Calculated properties

crystal  symmetry  case  method  result
Sr7Ru12O36(O2)2  #1  -  r2SCAN  formation enthalpy -1.6 eV/atom
Mg6GeO8  Fm-3m  -  HSE06  total magnetic moment per atom 0.0 Bohr magnetons per atom
nickel iron indium telluride (NiFe2InTe3)  #12  -  r2SCAN  formation enthalpy -0.1 eV/atom
SrRh2As2  I4/mmm  (001) surface  r2SCAN  electron work function 1.6 eV
La2C2N  #12  -  r2SCAN  total magnetic moment per atom 0.0 Bohr magnetons per atom
tantalum ruthenium tin telluride (Ta2Ru2SnTe)  #122  -  r2SCAN  formation enthalpy -0.3 eV/atom
cesium rubidium platinum telluride (Cs5RbPtTe2)  #62  (010) face  r²SCAN+rVV10  surface energy per unit area 0.3 J/m^2
scandium tantalum niobium sulfide (Sc2TaNb20S40)  #2  (001) face, slab: large  the study of adsorption in BEEF-vdW (on RPBE's structures)  BEEF-vdW error estimate for E_ads(H) 0.21 eV
indium tantalum sulfide (InTaS2)  #187  -  r²SCAN+rVV10  theoretical density 7.50 g cm⁻³; signed distance to the hull of all other phases (positive above) 37 meV atom⁻¹; atomization energy per atom 5.27 eV/atom; Fermi-level density of states 0.33 per eV per atom
AgCuU2V2O12  #14  -  r2SCAN  bulk modulus K 37 GPa
lithium strontium niobium oxide (LiSr2Nb5O10)  #36  -  r2SCAN  V/N 13 Å^3/atom
Be3TeSe2  Imm2  -  HSE06  Nv*K* for holes (HSE06) 1.6; smallest eigenvalue of the HSE06 hole effective mass tensor 0.18 m₀; HSE06-calculated hole mass mh along the highest-mass direction 2.22 m₀; HSE06 minimum direct VB1–VB2 splitting near the VBM 0.24 eV; assured hole Fermi surface complexity factor (HSE06) 1.6; assured hole DOS mass mdh calculated with the HSE06 hybrid functional 0.52 m₀
Th4O7  Fd-3m  -  HSE06  calculated E_gap 0.0 eV
BiSb2I9Br6Cl18  P-1  -  rev-vdW-DF2  formation enthalpy -0.4 eV/atom
Sb2O5  C2/c  -  DD-r²SCANH with spin-orbit coupling  lowest direct band-to-band transition energy minus band gap in DD-r2SCANH 0.03 eV
LiHf3NiPd2AlSn2  #44  -  r²SCANh  calculated E_gap 0.9 eV